{"formula": "ZnAl2GeN4", "sg": "Pm", "case": "on the lattice of ZnAl2SnN4", "xc": "LAK", "calculated smallest valence-to-conduction band gap at the same k-point [eV]": 1.859}
{"formula": "GeO", "case": "sheet", "xc": "LDA", "calculated smallest valence-to-conduction band gap at the same k-point [eV]": 2.130}
{"formula": "C2H4N2S2", "sg": "P2_1/c", "case": "under 1 GPa", "xc": "DD-r²SCANH", "calculated smallest valence-to-conduction band gap at the same k-point [eV]": 4.132}
{"formula": "C6H16I2N2Pd", "sg": "C2/c", "case": "under 2 GPa", "xc": "HSE06", "calculated smallest valence-to-conduction band gap at the same k-point [eV]": 2.648, "directionally averaged hole effective mass (harmonic mean) [m₀]": 1.575}
{"formula": "As1 F3 O4 Pb3", "sg": "P1", "xc": "vdW-DF-C09", "calculated smallest valence-to-conduction band gap at the same k-point [eV]": 3.657}
{"formula": "As1 B2 P1", "sg": "I-42d", "xc": "HSE06", "calculated smallest valence-to-conduction band gap at the same k-point [eV]": 2.088, "VRH shear modulus G [GPa]": 157.1, "polycrystalline Young's modulus (Hill) [GPa]": 355.8, "c11 [GPa]": 331.9, "c12 [GPa]": 75.13, "c13 [GPa]": 76.44}
{"formula": "Bi2YS4Cl", "sg": "C2/m", "case": "at 1.5 GPa", "xc": "LDA (VWN)", "calculated smallest valence-to-conduction band gap at the same k-point [eV]": 1.821}
{"formula": "C20H17ClN2O4", "sg": "P1", "case": "at 4.5 GPa", "xc": "LDA", "calculated smallest valence-to-conduction band gap at the same k-point [eV]": 2.879}
{"formula": "Pb5 Se1 Sn1 Te5", "sg": "Pm", "xc": "HSE06", "calculated smallest valence-to-conduction band gap at the same k-point [eV]": 0.725}
{"formula": "Ca2 N3 P1 Sn1 Ti1", "sg": "Pm", "case": "biaxially strained by +2.4% in the (001) plane", "xc": "HSEsol", "calculated smallest valence-to-conduction band gap at the same k-point [eV]": 0.923}
{"formula": "2H-ZnS", "case": "wurtzite starting geometry", "xc": "HSE06", "calculated smallest valence-to-conduction band gap at the same k-point [eV]": 3.367, "energy difference ΔE with respect to the P63mc phase [meV/atom]": 1.33, "lab value": "band gap 3.91 eV (2H, 2 K, gap at Gamma)"}
{"formula": "CaSrTi2O6", "sg": "I-42m", "case": "at 4 GPa", "xc": "HSE06", "calculated smallest valence-to-conduction band gap at the same k-point [eV]": 3.808}
{"formula": "O6 Pb1 Sn2 Sr1", "sg": "I-42m", "case": "biaxially strained by +1.5% in the (100) plane", "xc": "r²SCANh", "calculated smallest valence-to-conduction band gap at the same k-point [eV]": 3.341, "median optical transition energy E_med [eV]": 8.631}
{"formula": "Cu2 S2 Te1 Ti1", "sg": "Imm2", "xc": "r²SCAN0", "calculated smallest valence-to-conduction band gap at the same k-point [eV]": 2.030}
{"formula": "Cl1 Cs2 I3 Sr1", "sg": "Immm", "case": "at the lattice parameters of Cs2CaClI3", "xc": "HSE06", "calculated smallest valence-to-conduction band gap at the same k-point [eV]": 5.042}
{"formula": "In2TaNbO8", "sg": "P2", "xc": "DD-RSH-CAM", "calculated smallest valence-to-conduction band gap at the same k-point [eV]": 6.148, "median optical transition energy E_med [eV]": 10.54}